First-principles data

ScBrCl in P6$_{3}$mc, No. 186 / r2SCAN+rVV10 (remark: the magnetic order is undecided) / largest atomic moment 0.51 μB / magnetisation 0.00 T / lead of parallel spins over the best other order -1 meV per magnetic atom
GdFe$_{3}$Be$_{2}$ in P6/mmm, No. 191 / r2SCAN meta-GGA / magnetic moment 0.2 μB per atom
tetragonal MnFeAs / r2SCAN meta-GGA / formation energy -0.3 eV per atom
VPd$_{4}$Cu$_{3}$ in Im-3m, No. 229 / r2SCAN meta-GGA / density 10.19 g/cm³ / energy above competing phases 27 meV/atom / cohesive energy 4.26 eV/atom / states at Fermi level 0.29 per eV per atom
LuScO3 in P63cm / r2SCAN meta-GGA / calculated band gap 3.4 eV
Sc$_{2}$W$_{3}$N$_{6}$ in Cm, No. 8 / r2SCAN meta-GGA / density 9.92 g/cm³ / cohesive energy 6.66 eV/atom
LiSm2YTe5 in P2/c / r2SCAN meta-GGA / density 5.68 g/cm³ / energy above competing phases 2 meV/atom
SrTiInSi$_{2}$ in Pmn2$_{1}$, No. 31 / r2SCAN meta-GGA / volume 24 Å³ per atom
GdLuO$_{3}$ in Pnma, No. 62 / r2SCAN meta-GGA / formation energy -3.7 eV per atom
MnCoGe$_{2}$ in Pmmm, No. 47 / r2SCAN meta-GGA / density 7.43 g/cm³ / energy above competing phases 99 meV/atom / cohesive energy 4.01 eV/atom / states at Fermi level 0.32 per eV per atom
(20-21)-oriented Fe$_{3}$Co$_{4}$B$_{3}$ surface in P6$_{3}$mc, No. 186 / r2SCAN meta-GGA / surface energy 2.8 J/m²
BaAg4O3 in Cmcm / r2SCAN meta-GGA / formation energy -0.8 eV per atom
CaNb$_{3}$O$_{6}$ in Immm, No. 71 / r2SCAN meta-GGA / largest atomic moment 0.18 μB / magnetisation 0.00 T / lead of parallel spins over the best other order -9 meV per magnetic atom
ZrTi$_{3}$CrMn$_{3}$Fe$_{4}$ in R3m, No. 160 / r2SCAN meta-GGA / magnetic moment 0.9 μB per atom
ScAs$_{3}$Se$_{6}$ in P-1, No. 2 / r2SCAN+rVV10 / calculated least direct gap 1.24 eV
Cs$_{2}$TlSb in Fm-3m, No. 225 / HSE06 hybrid DFT / calculated least direct gap 1.05 eV
LiFeRh$_{4}$Ga$_{6}$ in C2/m, No. 12 / r2SCAN meta-GGA / magnetic moment 0.0 μB per atom
rock-salt NbC in Fm-3m, no spin / r2SCAN meta-GGA / density 7.74 g/cm³ / cohesive energy 7.66 eV/atom / states at Fermi level 0.35 per eV per atom; vs expt.: NbC (NaCl type, Fm-3m): cohesive energy 8.31 eV per atom; NbC (cubic, Fm-3m): density 7.82 g/cm³ (theoretical (fully dense))
BiRh$_{3}$S$_{6}$ in P2$_{1}$/c, No. 14 / r2SCAN+rVV10 / volume 18 Å³ per atom
Ni$_{2}$Pt$_{7}$ in P-31m, No. 162 / r2SCAN meta-GGA / magnetic moment 0.0 μB per atom
MgRu2O6 in P42/mnm / HSE06 hybrid DFT / calculated band gap 1.3 eV
AlGeSe in R-3m / AFQMC on cohesion (with the RPA's size correction) / cohesive energy by AFQMC 4.04 eV per atom / share of the cohesive energy that comes from correlation 39 %
Ni$_{2}$MoO$_{6}$ in P1, No. 1 / r2SCAN+U / shear modulus 52 GPa / Young's modulus 129 GPa
Al$_{2}$SnTe in I-42d, No. 122 / r2SCAN+rVV10 / magnetic moment 0.0 μB per atom